Task: estimate the r²SCAN result for an O atom (bonded to 2 In and 1 Zn; 2.59 Å from the defect) at interstitial H (charge -1; as H on metal; nearest metals Zn at 1.6 Å, In at 2.0 Å, Zn at 2.5 Å, Zn at 2.5 Å and Ga at 3.0 Å) in am-InGaZnO₄ (remark: such values missed their lab check; a learned potential made the glass; usually not the lowest form at this charge).
Answer: quadrupole coupling C_Q of ¹⁷O 4.65 MHz and field-gradient asymmetry η 0.20